DFT results

compound	system	functional	remark	aluminum-27 nuclear quadrupole coupling eQV_zz/h [MHz]	Voronoi spin population of the atom [electrons]
aluminum nitride (AlN)	O(N)–Si(Al), charge +1, spin 1/2, about Cs symmetry, nucleus: Al with 4 N at 1.87 to 1.90 Å, 6.38 Å from the atom with the most spin, mean of 2 alike	r2SCAN on HSE06 geometries	this charge is never the stable one	2.06	0.002
alpha-alumina	C(O)–Mg(Al), charge -1, spin 1, about C1 symmetry, nucleus: Al with 5 O at 1.87 to 2.01 Å and 1 C at 1.90 Å, 1.9 Å from the atom with the most spin	PBEsol on HSE06 geometries	-	-13.6	0.015